MoSe2, nanosheet / revPBE+SOC / conduction band minimum below the vacuum level: 3.84 eV